First-principles data

According to rVV10, YFBr2 (space group Immm) has a cell volume per atom of 28 Å³ per atom.

According to HISS, SiGe4C (space group P3m1) (+2.25% uniaxial strain along [1-100]) has a cell volume per atom of 19 Å³ per atom.

At the HISS level, Cd4Hg2S3TeSe2 (space group Cm) (-3.6% biaxial strain in the (001) plane) shows a cell volume per atom of 27 Å³ per atom.

At the PET-OMAD-S (machine-learned potential) level, Ga2BP3 (space group Cmc21) (-1.5% uniaxial strain along [010]) shows a cell volume per atom of 17 Å³ per atom.

At the GGA-PBEsol level, N2H8AtCl (space group F-43m) shows a cell volume per atom of 12 Å³ per atom.

According to PBEsol+U, AuGaTe2 (space group I-42d) has a cell volume per atom of 29 Å³ per atom.

According to r²SCAN, CaNi4O8 (space group R-3m) (-0.5% uniaxial strain along [0001]) has a cell volume per atom of 12 Å³ per atom.

According to N12, RhTeS2 (space group C2/m) (+1.6% biaxial strain in the (001) plane) has a cell volume per atom of 21 Å³ per atom.